| compound | symmetry | case | functional | remark | ΔHf [eV per atom] | observed |
|---|---|---|---|---|---|---|
| Ga2AlInSe6 | Cm | - | PBEsol+D3 | doubtful: it includes the strain energy of another functional's geometry | -0.62 | - |
| RbNbCl6 | R-3m | - | DFT-PBEsol | - | -1.54 | - |
| CaO2 | Pna21 | - | DFT-r2SCAN | - | -2.20 | CaO2 (tetragonal, I4/mmm): formation enthalpy -659 kJ/mol |
| Cs3La3Te5S | Cm | - | PET-OMAD-S (machine-learned potential) | - | -1.42 | - |
| Ti3TaC3 | Cmcm | - | DFT-PBEsol | - | -0.82 | - |
| Ca2La2Ir8As5P3 | Imm2 | - | DFT-PBEsol | - | -0.72 | - |
| Sr2RhGa | R3m | - | DFT-r2SCAN | - | -0.53 | - |
| In2Sb2Se3Te3 | P1 | freestanding sheet, thickness 1 layer | r²SCAN+D3(BJ) | doubtful: it includes the strain energy of another functional's geometry | -0.28 | - |